formula & case & method & result \\
\hline
reactant-side complex (gas-phase oxidative addition, Rh(CH$_{2}$CHCH$_{2}$)(CO) + HI → RhH(CH$_{2}$CHCH$_{2}$)I(CO)) & singlet state & ωB97X-D3(BJ) & r_I–H (bond cleaved in the reaction) 1.62 angstrom; bond order (Mayer) of the I–H bond broken on going from reactants to products 0.95; d(Rh–I) for the bond formed by the reaction 2.59 angstrom; Mayer bond order of the new Rh–I bond made by the reaction 0.49; d(Rh–H) for the bond formed by the reaction 3.41 angstrom; Mayer bond order of the new Rh–H bond made by the reaction 0.00 \\
oxidative addition reaction Ru(C$_{6}$H$_{6}$) + HI → RuH(C$_{6}$H$_{6}$)I in the gas phase & - & ωB97X-D3(BJ) & bond distance d(I–H) (reactant 2, reacting bond) 1.61 angstrom; Mayer bond index for the I-H bond that reacts in the second reactant 0.99; Hirshfeld partial charge on the I atom of the second reactant -0.06 e \\
reactant-side complex (gas-phase oxidative addition, Ru(CH$_{2}$CHCHCH$_{2}$)(CO)$_{2}$ + HI → RuH(CH$_{2}$CHCHCH$_{2}$)I(CO)$_{2}$) & singlet state & ωB97X-D3(BJ) & r_I–H (bond cleaved in the reaction) 1.62 angstrom; bond order (Mayer) of the I–H bond broken on going from reactants to products 0.95; d(Ru–I) for the bond formed by the reaction 2.69 angstrom; Mayer bond order of the new Ru–I bond made by the reaction 0.55; d(Ru–H) for the bond formed by the reaction 3.49 angstrom; Mayer bond order of the new Ru–H bond made by the reaction 0.00 \\
transition state of the gas-phase oxidative addition Ru(PhEt) + HI → RuH(PhEt)I & triplet path; PhEt: ethylbenzene & ωB97X-D3(BJ) & d(I–H) of the breaking bond 1.63 angstrom; order of the breaking iodine-hydrogen bond from Mayer analysis 0.90; forming Ru–I bond length 2.67 angstrom; Mayer bond order of the developing ruthenium–iodine bond 0.51; forming Ru–H bond length 2.61 angstrom; Mayer bond order of the developing ruthenium–hydrogen bond 0.08 \\
the reactant complex of the gas-phase oxidative addition Ir(acac)(cod) + HI → IrH(acac)(cod)I & singlet; acac: acetylacetonate, cod: 1,5-cyclooctadiene & ωB97X-D3(BJ) & r_I–H (bond cleaved in the reaction) 1.74 angstrom; bond order (Mayer) of the I–H bond broken on going from reactants to products 0.67; d(Ir–I) for the bond formed by the reaction 3.55 angstrom; Mayer bond order of the new Ir–I bond made by the reaction 0.21; d(Ir–H) for the bond formed by the reaction 1.84 angstrom; Mayer bond order of the new Ir–H bond made by the reaction 0.30 \\